Ta (P42/mnm), Fe(Ta) center, most favorable crystallographically distinct site / PBEsol on r2SCAN geometries (remark: not checked against measurements) / solution energy of Fe relative to bulk Fe: -0.22 eV
MoSi2 (I4/mmm), In(Mo) center, rich limits from the elemental reference phases or the onset of spontaneous vacancy formation, neglecting secondary compound phases / PBEsol on r2SCAN geometries (remark: not checked against measurements; may not be converged with the cell's size) / In impurity formation energy in the Mo-rich limit, referenced to bulk In: 5.29 eV / In impurity formation energy in the Si-rich limit, referenced to bulk In: 3.48 eV
interstitial Co atom in low-density a-SiO2, charge state +2, EF at midgap, averaged over the lowest-energy site of each cell / r2SCAN+rVV10 on r2SCAN geometries (remark: not checked against measurements; the glass is a bond-switching model) / solution energy relative to bulk Co: 4.17 eV / E_sol (ref. free Co atom): -0.72 eV
TiC (Fm-3m), one N atom captured by the Ti monovacancy, N with 5 Ti in its first shell, host C relaxed away from lattice positions, Ti vacancy formation included, NH3 dissociating into dissolved N and free H2, elemental Ti reference / RPBE on rescaled r2SCAN geometries (remark: not checked against measurements) / dissolution energy neglecting zero-point vibrations: 4.75 eV / E_sol incl. r2SCAN ZPE: 4.34 eV
RhAl (Pm-3m), S trapped at a vacancy of Rh, S next to 8 Al and 5 Rh, including the vacancy's formation, S taken from H2S with release of H2, removed Rh referred to the pure element / PBEsol on rescaled r2SCAN geometries (remark: not checked against measurements) / dissolution energy neglecting zero-point vibrations: 3.66 eV / E_sol incl. r2SCAN ZPE: 3.56 eV
interstitial Mo in amorphous MgAl2O4, charge state +4, EF at midgap, averaged over the lowest-energy site of each cell / DD-PBE0 on r2SCAN geometries (remark: not checked against measurements; a learned potential made the glass) / E_sol (ref. free Mo atom): -3.39 eV
TaN (P-6m2), In(N) center / PBEsol on r2SCAN geometries (remark: not checked against measurements; may not be converged with the cell's size) / solution energy of In relative to bulk In and N2: 13.44 eV
Ti (P63/mmc), Ir(i) center / r2SCAN meta-GGA (remark: not checked against measurements) / solution energy of Ir relative to bulk Ir: 0.11 eV
NiSi2 (Fm-3m), Ag(i) center / PBEsol on r2SCAN geometries (remark: not checked against measurements; it pushes an atom of Si off its site) / solution energy of Ag relative to bulk Ag: 3.99 eV
Nb4N3 (I4/mmm), Ni(N) center, most stable of the symmetry-inequivalent sites, chemical-potential limits from the pure elements or the onset of spontaneous vacancies, other compounds neglected / optB86b-vdW on r2SCAN geometries (remark: not checked against measurements) / Ni impurity formation energy in the Nb-rich limit, referenced to bulk Ni: 2.25 eV / Ni impurity formation energy in the N-rich limit, referenced to bulk Ni: 4.93 eV
Ti2N (P42/mnm), Ir(N) center / RPBE on r2SCAN geometries (remark: not checked against measurements) / solution energy of Ir relative to bulk Ir and N2: 5.96 eV
Pt (Fm-3m), P bound to a monovacancy, relative to the vacancy-free host, P adjacent to 8 Pt, PH3 as P source and H2 as by-product / r2SCAN meta-GGA (remark: not checked against measurements; run without spin, though r2SCAN would give the crystal moments) / dissolution energy neglecting zero-point vibrations: 0.03 eV / E_sol (with ZPE): -0.18 eV
MoN (Pnma), Ge on N's site / r2SCAN meta-GGA (remark: not checked against measurements; the perfect host can distort, which makes this less sure) / solution energy of Ge relative to bulk Ge and N2: 5.29 eV
Ti5Si3 (P63/mcm), Ge(Si) center, rich limits from the elemental reference phases or the onset of spontaneous vacancy formation, neglecting secondary compound phases / RPBE on r2SCAN geometries (remark: not checked against measurements) / Ge impurity formation energy in the Ti-rich limit, referenced to bulk Ge: -1.77 eV / Ge impurity formation energy in the Si-rich limit, referenced to bulk Ge: 0.23 eV
Mo2C (Pbcn), Cr(i) center / optB86b-vdW on r2SCAN geometries (remark: not checked against measurements) / solution energy of Cr relative to bulk Cr: 4.05 eV
Ag (Fm-3m), interstitial C, most stable site, C next to 6 Ag, C taken from CH4 with release of H2 / PBEsol on rescaled r2SCAN geometries (remark: the same calculation in r2SCAN missed its lab check on heats of solution) / dissolution energy neglecting zero-point vibrations: 5.09 eV / E_sol incl. r2SCAN ZPE: 4.52 eV